Calculated properties

r²SCAN predicts that NbPtCu4 in F-43m has a unit-cell parameter a of 6.756 angstrom. GGA-PBEsol predicts that IrB in Pnma has a unit-cell parameter a of 5.750 angstrom, a unit cell dimension b of 3.825 angstrom, a unit-cell edge length c of 4.036 angstrom, a mass density of 15.20 g/cm^3, an average nearest-neighbor distance ⟨dNN⟩ of 2.096 angstrom and a smallest interatomic separation of 2.096 angstrom.